Computed values

Ge2PBr, isolated sheet, +2.4% uniaxial strain along the shortest lattice vector
functional: PBE
ionization potential: 5.53 eV

platinum(IV) sulfide, isolated sheet, constrained to the PtSe2 lattice
functional: PBE
ionization potential: 6.30 eV

GaSe, sheet, +1.6% uniaxial strain along a shortest lattice vector, other dimensions held
functional: HSEsol
ionization potential: 6.40 eV

BiSbTe3, isolated sheet, ε_yy = +1.5%, other strain components zero, y in-plane and ⊥ shortest lattice vector
functional: PBE+D4
ionization potential: 5.16 eV

ordered Mo0.25W0.75Se2, isolated sheet
functional: PBE
ionization potential: 5.15 eV

InSbSeTe2, isolated sheet
functional: PBEsol
remark: doubtful
ionization potential: 4.81 eV

WSTe, isolated sheet
functional: HSE06
remark: doubtful
ionization potential: 4.72 eV

ordered ZrS1.25Se0.75, isolated sheet, ε_biax = +0.8% in plane
functional: RPBE
ionization potential: 5.83 eV

lead monoxide, isolated sheet, constrained to the SnO lattice
functional: r2SCAN
ionization potential: 5.15 eV

Sb2Te3, sheet, +0.5% biaxial strain in its plane
functional: PBE
ionization potential: 5.03 eV

Bi2Te2S, isolated sheet
functional: PBE+D4
ionization potential: 5.38 eV

arsenic(III) selenide, isolated sheet
functional: LDA
ionization potential: 5.33 eV

zirconium(IV) sulfide, isolated sheet
functional: LDA
ionization potential: 6.50 eV

WSSe, isolated sheet
functional: PBEsol
remark: doubtful
ionization potential: 5.82 eV

MgCdCl4, sheet
functional: HSE06
ionization potential: 8.83 eV

ordered SnS1.5Se0.5, isolated sheet, ε_biax = +3% in plane
functional: PBE
remark: doubtful
ionization potential: 6.33 eV